When ThNBr (P4/nmm, #129) (at 300 K) is calculated with r2SCAN+rVV10, the median phonon group velocity (heat-carrying modes, minimum-κ direction) is 1.1 km/s and the median heat-carrier lifetime in the least thermally conductive direction is 12 ps.

We ran DFT (r2SCAN) on Ti3Zn3O (Fd-3m) and found that its Ti-projected mean phonon frequency is 225 cm⁻¹, its Zn-projected mean phonon frequency is 173 cm⁻¹ and its O-projected mean phonon frequency is 431 cm⁻¹.

We ran r2SCAN and r2SCAN+rVV10 on Au2CaGeSe2S2 (C2, #5) and found that its high-frequency dielectric constant ε∞ is 6.69, its ionic contribution to the dielectric constant is 7.73, its real part of the refractive index is 2.59, its birefringence is 0.310, its sub-bandgap reflectance is 0.196 and its electronic dipole polarizability is 30.6 Å³ per formula unit.

When holes in HfGeO4 (I41/a) is calculated with HSE06+SOC, the Seebeck coefficient α for a doping density of 1e+18/cm³ at 900 K is 873 μV/K, the Seebeck coefficient α for a doping density of 1e+19/cm³ at 900 K is 674 μV/K, the Seebeck coefficient α for a doping density of 1e+20/cm³ at 900 K is 476 μV/K and the Seebeck coefficient α for a doping density of 1e+21/cm³ at 900 K is 279 μV/K.

We ran r2SCAN+rVV10 on Rb2Si2S5 (C2/c, #15) (at 300 K) and found that its 50% thermal conductivity accumulation frequency at 100 nm grain size is 25 cm⁻¹ and its 90% thermal conductivity accumulation frequency at 100 nm grain size is 74 cm⁻¹.

When FeOF (Pnma, #62) is calculated with r2SCAN+U, the vibrational free energy at 50 K is 63 meV per atom, the vibrational free energy at 100 K is 62 meV per atom, the vibrational free energy at 200 K is 53 meV per atom, the vibrational free energy at 298 K is 37 meV per atom, the vibrational free energy at 600 K is -49 meV per atom and the vibrational free energy at 1000 K is -219 meV per atom.

We ran r2SCAN+SOC on valence-band holes in potassium dawsonite (KAl(CO3)(OH)2) and found that its maximum S²σ/τ at 300 K is 6.9 ×10¹⁰ W/(m K² s), its maximum S²σ/τ at 600 K is 9.8 ×10¹⁰ W/(m K² s) and its maximum S²σ/τ at 900 K is 9.1 ×10¹⁰ W/(m K² s).

When MoWTe2Se2 (P-6m2, #187) is calculated with r2SCAN+rVV10, the max. phonon frequency is 297 cm⁻¹, the DOS-weighted average phonon frequency ωav is 173 cm⁻¹, the Debye temperature θD from the average phonon frequency is 332 K, the widest gap in the phonon density of states is 0 cm⁻¹, the vibrational zero-point energy is 32.2 meV per atom and the specific heat cv at 298 K is 0.202 kJ/(kg K).

When SnY4Te4 (C2/m, #12) (at 600 K) is calculated with r2SCAN+rVV10, the heat-carrier mean free path (median) is 22 nm, the median phonon group velocity (heat-carrying modes) is 1.8 km/s and the median τ of heat-carrying phonons is 11 ps.

When electron carriers in Bi2BaO4 (R-3m, #166) is calculated with r2SCAN+SOC, the Seebeck coefficient α for a doping density of 1e+18/cm³ at 300 K is -714 μV/K, the Seebeck coefficient α for a doping density of 1e+19/cm³ at 300 K is -516 μV/K, the Seebeck coefficient α for a doping density of 1e+20/cm³ at 300 K is -319 μV/K and the Seebeck coefficient α for a doping density of 1e+21/cm³ at 300 K is -133 μV/K.

When ordered In0.75Al0.25Sb (P-43m, #215) is calculated with HSE06+SOC, the thermopower of the undoped material at 600 K assuming DOS-proportional scattering is -477 μV/K and the thermopower of the undoped material at 900 K assuming DOS-proportional scattering is -313 μV/K.

When TeO3 (Pnna, #52) is calculated with DFT (r2SCAN), the static dielectric constant ε0 is 8.6.